Calculated properties

the dissociation of IrO(chd)* into IrO* and chd* on Ir(111) (chd: 1,3-cyclohexadiene) was studied in r2SCAN+rVV10//rev-vdW-DF2 (remark: this method puts whole depositions too far uphill), where its energy change of the surface reaction, each species adsorbed on its own equals -0.59 eV.
H atom elimination upon electron attachment to isolated GaH(NH3) yielding Ga(NH3)⁻ as fragments held weakly together was studied in B2GP-PLYP-D3(BJ)//ωB97X-D3(BJ) (remark: not checked against measurements), where its reaction threshold energy from thermochemistry at 0 K equals 2.74 eV.
Within rev-vdW-DF2//r2SCAN+rVV10, the reaction N-H* + Si2Cl6 → N-Si(SiCl3)Cl2* + HCl (first ligand exchange; SiCl3 = trichlorosilyl) on β-Si3N4(0001), surface coverage 6.0 NH2 nm⁻² and 6.0 NH nm⁻² (slab model with a 1.50 nm² lateral cell) (remark: not checked against measurements; other bonds change too) is found to have an E(separated products) − E(separated reactants) of -0.28 eV, a reaction energy to the adsorbed product state, referenced to the separated reactants, before desorption of -1.13 eV and a desorption energy of the gaseous product of 0.85 eV.
Within ωB97M-V//r2SCAN+rVV10, the reaction Hf* + Hacnac(g) → Hf(acnac)* + H* (on O) (acnac = 4-iminopent-2-en-2-olate) at a top Hf atom (originally bonded to 6 O) on bare (-111) surface of monoclinic HfO2 (periodic surface cell, 1.31 nm² in area) (remark: not checked against measurements) is found to have an energy change on ligand uptake of -2.74 eV.
Within rev-vdW-DF2, S substituting for one Al atom at a depth of 4.7 Å in Al-terminated θ-CuAl2(001) (sulfur relaxes away from the ideal site) is found to have a height of S relative to the top atomic plane of the clean surface of -5.56 Å, a S displacement from the ideal lattice site of 1.02 Å, a r(S–nearest Al) of 2.38 Å, a r(S–nearest Cu) of 2.56 Å, a q_Bader(S) of -1.51 e and a maximum host-atom displacement of 0.22 Å.
LiPdIn2 intermetallic in Fm-3m (orientation-averaged, single crystal, diffuse surface scattering (p = 0)) was studied in r2SCAN + a Boltzmann size-effect model (remark: not checked against measurements; its bulk resistivity comes from a calculation that missed its lab check), where its electrical resistivity as a 5 nm thin film at 295 K equals 21.3 micro-ohm cm, its electrical resistivity as a 10 nm thin film at 295 K equals 15.6 micro-ohm cm, its electrical resistivity as a 20 nm thin film at 295 K equals 12.6 micro-ohm cm and its electrical resistivity as a 50 nm thin film at 295 K equals 10.7 micro-ohm cm.
An O atom (bonded to 2 Ga and 1 Zn at 1.86 to 1.96 Å) in amorphous InGaZnO4 quenched at 270 K/ps (defect-free, melt-quenched sample 1) was studied in LAK on r2SCAN geometries (remark: such values missed their lab check; a learned potential made the glass), where its ¹⁷O C_Q equals 5.12 MHz.
Within transition-state theory on r2SCAN+rVV10, the reaction Si-O + NH3 → Si-NH2 + H-O of one molecule with one Si-O bond in amorphous SiO2 (at one 1.63 Å bond picked as typical, with the attacked Si bonded to 4 O, and the leaving O to 2 Si at an angle of 125° to the bond) (remark: not checked against measurements; a learned potential made the glass; may be several orders of magnitude too high; rough, as the saddle's unstable mode wasn't resolved; no tunnelling or back reaction) is found to have a log10(k/s⁻¹) at 25 °C, with the molecule already next to the bond of -23.6 and a log10 of the number of reactions per bond per second at 25 °C when equilibrated with the gas at 1 bar of -26.0.
Within r2SCAN+rVV10, the reaction Si-Si + H2O → Si-OH + H-Si of one molecule with one Si-Si bond in a-SiO_x with x = 1.75 (simulation cell: Si40O70) (at one 2.35 Å bond picked for a low product and as typical, with the attacked Si bonded to 3 O and 1 Si, and the leaving Si to 3 O and 1 Si at angles of 102°, 103° and 132° to the bond, before the molecule comes) (remark: the glass is a bond-switching model) is found to have a Bader charge on the attacked Si atom of 2.55 e and a Bader charge q(Si) of the leaving atom of 2.36 e.
A Se-on-O substitution (SeO) in corundum (aluminum(III) oxide) (net spin 1 μB at charge +3 and 0 μB at charge +2, in a metastable form at charge +3 and +2) was studied in DD-r2SCAN (remark: one charge is never the lowest (negative U); one vibration describes it poorly; such values missed their lab check), where its Huang–Rhys factor in charge state +3, starting from the geometry of charge state +2 equals 75, its effective phonon energy at charge +3, +3/+2 configuration coordinate equals 25 meV, its Huang–Rhys factor in charge state +2, starting from the geometry of charge state +3 equals 80, its effective phonon energy at charge +2, +3/+2 configuration coordinate equals 27 meV, its emission linewidth at 0 K for electron capture by the +3 charge state equals 0.59 eV and its luminescence band width at 0 K for capture of a hole by the defect with charge +2 equals 0.51 eV.
Within HSE06 on r2SCAN+rVV10 geometries, a stack of WS2, MoS2 and WS2 (bottom to top) in AbA BcB CbC stacking (sites lettered from the bottom, anions in capitals, strained to a common lattice) (remark: not checked against measurements) is found to have a vacuum-aligned VBM at Γ (upper-side vacuum) of -5.741 eV, a layer 1 contribution to the VBM (layers counted from the bottom) of 23 %, a layer 2 contribution to the VBM (layers counted from the bottom) of 49 %, a layer 3 contribution to the VBM (layers counted from the bottom) of 28 %, a conduction band edge at K with respect to the vacuum level above the slab of -4.214 eV and a wavefunction weight on layer 1 from the bottom at the conduction band edge Ec of 0.00 %.
Within DFT-r2SCAN, Sc segregated at the Σ5 (210)[001] symmetric tilt grain boundary in fcc Rh (on a Rh site at a distance of 1.8 Å from the grain boundary plane, 1 solute atom per 0.81 nm² of boundary) (remark: this method missed its lab check) is found to have a segregation energy from substitutional solution in bulk rhodium (negative when the solute is bound) of -0.54 eV.
Within PBEsol (partly with r2SCAN force constants) + T-matrix and Boltzmann transport, Ga on C's site in 4H-SiC in P63mc (4H polytype, hexagonal (h) C site, charge +2, 3 unpaired electrons, no free-carrier scattering, 1e20 defects/cm³) (remark: the same calculation in r2SCAN missed its lab check on dopants that give free carriers; the defect's scattering is probably a little low; leaves out scattering by the defect's spin or reorientation; from a small supercell, whose images affect the defect strongly) is found to have an avg. phonon-defect relaxation rate 1/τ_def (f = 2 THz) of 1.2 ns⁻¹, an avg. phonon-defect relaxation rate 1/τ_def (f = 3 THz) of 19 ns⁻¹, an avg. phonon-defect relaxation rate 1/τ_def (f = 4 THz) of 580 ns⁻¹, an avg. phonon-defect relaxation rate 1/τ_def (f = 6 THz) of 53 ns⁻¹, an avg. phonon-defect relaxation rate 1/τ_def (f = 8 THz) of 130 ns⁻¹ and an avg. phonon-defect relaxation rate 1/τ_def (f = 12 THz) of 140 ns⁻¹.
Ru on In's site in InAl7N8 in Cm (an ordered alloy) was studied in DFT-r2SCAN (remark: the spin is unsure), where its local magnetic moment on the Ru atom in charge state +2, within its PAW sphere equals 0.64 μB, its local magnetic moment on the Ru atom in charge state 0, within its PAW sphere equals 0.66 μB and its local magnetic moment on the Ru atom in charge state -2, within its PAW sphere equals 2.03 μB.
Within r2SCAN+rVV10, HNMe2 adsorbed on TiN(111), with a full layer of O in the places of the next N, and H on one O in three (undissociated, 1.08 molecules/nm²) (remark: an idealized termination; at best metastable, as a reacted form is lower in r2SCAN+rVV10) is found to have an energy cost of deforming the surface to its adsorbed geometry of 0.70 eV, an adsorbate preparation energy of 0.04 eV, an interaction energy (E_int) of the distorted fragments, adsorbate and surface of -1.71 eV and a nonlocal dispersion component of E_ads of -0.27 eV.
ferroelectric Pca21-phase Hf0.5Zr0.5O2 with uncompensated V_O (3.12% of O sites) (σ = 0, single SQS configuration, Hf16Zr16O62) was studied in DFT-PBEsol (remark: not checked against measurements), where its a lattice parameter equals 5.238 Å, its b-axis length equals 5.036 Å and its unit-cell dimension along the c axis equals 5.037 Å.